## delta-titanium(II) hydride (space group No. 225), Mn_Ti center, 1 out of 8
DFT-PBEsol results
substitution energy E_sub: 1.63 eV

## Sc2InN3 (010) surface (space group No. 71), 9.2 Å thick film
DFT-PBEsol results
IP: 4.10 eV

## Zr2CoP (space group P21/m), (010) surface, 3.6 Å film
DFT-PBE results
electron work function: 3.51 eV

## LaNi2B2C (lanthanum nickel borocarbide) (space group No. 139), (100) facet, 7.6 Å thick film
r2SCAN+rVV10 results
near-Fermi-level density of states (DOS, window half-width ≈ 0.2 eV): 0.356 states/eV per atom

## FeGa3 (iron trigallide) (space group No. 136), (100) facet, 12.4 Å thick film
DFT-PBE results
remark: doubtful
electron work function: 4.23 eV

## SnGeSi4 (space group No. 44)
DFT (LDA) results
theoretical electronic band gap: 0.31 eV

## RuNi (110) surface (space group No. 123), 10.9 Å thick film
r2SCAN+rVV10 results
remark: doubtful: it includes the strain energy of another functional's geometry
E_surf: 3.13 J/m2

## HfPtSi (space group Pnma)
DFT-PBE results
remark: doubtful: it includes the strain energy of another functional's geometry
E_form: -1.12 eV atom⁻¹

## MgCd2O3 (space group P3m1), (11-20) surface, 3.5 Å film
DFT-PBE results
E_surf: 0.65 J/m2

## TiNbAl6 (space group No. 12), Ge_Al center (next to 8 Al, 1 Nb and 3 Ti), 1 out of 18
DFT-PBEsol results
near-Fermi-level density of states (DOS, window half-width ≈ 0.4 eV): 0.276 states/eV per atom

## ZrNbSi2 (11-20) surface (space group No. 166), 7.4 Å thick film
DFT-PBE results
near-Fermi-level density of states (DOS, window half-width ≈ 0.2 eV): 0.683 states/eV per atom

## ordered Cs2Sn0.5Ge0.5I0.5Cl5.5 (space group No. 8)
PET-OMAD-S (machine-learned potential) results
E_form: -1.49 eV atom⁻¹

## B3N2P (space group No. 156)
DFT-PBE results
near-Fermi-level density of states (DOS, window half-width ≈ 0.4 eV): 0.029 states/eV per atom

## ordered In0.5Ga0.5As0.5Sb0.5 (11-20) surface (space group No. 160), 6.5 Å thick film
DFT-PBEsol results
mean NN distance: 2.570 Å
film thickness (nucleus to nucleus): 5.166 Å
minimum interatomic distance: 2.469 Å

## Ag3Pd (space group No. 221)
DFT-r2SCAN results
near-Fermi-level density of states (DOS, window half-width ≈ 0.4 eV): 0.250 states/eV per atom

## TaW2MoSe8 (space group No. 25), V_Se^{0} center (site 3 of 4), pure-element reservoirs, 24-atom supercell
r2SCAN+rVV10 results
energy of formation: 2.74 eV

## AlB2-type titanium diboride, Sc_Ti center, 1 out of 8
MACE-MPA-0 (machine-learned potential) results
substitution energy E_sub: 0.85 eV

## CdSe (cadmium(II) selenide), (110)-cut slab, thickness ≈ 8 Å, Te substituted for the outermost Se
DFT-PBE results
electron work function: 4.66 eV

## LiAuI4 (space group No. 14), free-standing 2D crystal, 2-layer stack
PBEsol+D3 results
IP: 5.95 eV

## MoSi2-type Ti2Zn (space group I4/mmm), (110) surface, 8.5 Å film
DFT-PBE results
mean NN distance: 2.719 Å
film thickness (nucleus to nucleus): 6.467 Å
minimum interatomic distance: 2.698 Å

## HgZnBiBr (space group No. 156)
DFT-PBE results
cell parameter a: 4.689 Å
unit cell dimension c: 7.445 Å
ρ: 6.500 g cm⁻³
mean NN distance: 2.739 Å
minimum interatomic distance: 2.704 Å

## Hf2ZrS2Se4 (space group No. 8)
rVV10 results
lowest optical-branch frequency at the BZ center (negative for an imaginary mode): 52.16 cm-1

## thenardite-type disilver sulfate (001) surface, 9.2 Å thick film
DFT-PBE results
mean NN distance: 1.726 Å
film thickness (nucleus to nucleus): 8.202 Å
minimum interatomic distance: 1.488 Å

## BaPtSb (11-20) surface (space group No. 187), 9.2 Å thick film
DFT-r2SCAN results
near-Fermi-level density of states (DOS, window half-width ≈ 0.2 eV): 0.788 states/eV per atom